DFT results

PET-MAD-S 1.6 (machine-learned potential) gives Rh4CuZnGa2 (P4/mmm) (P4/mmm order with 33% unlike pairs) an energy relative to the P4/mmm order with 100% unlike pairs of 34.55 meV/atom.
optB86b-vdW gives MgTiRh₄Zn₂ (I4̄m2, No. 119) (remark: doubtful: it includes the strain energy of another functional's geometry) an energy relative to the P4/mmm order with 100% unlike pairs of 12.52 meV/atom.
OFR2 gives MgMnRu₄Ga₂ (P4/mmm, No. 123) (P4/mmm-type order, 67% pairs of dissimilar atoms) (remark: doubtful: it includes the strain energy of another functional's geometry) an energy relative to the P4/mmm order with 100% unlike pairs of 11.05 meV/atom.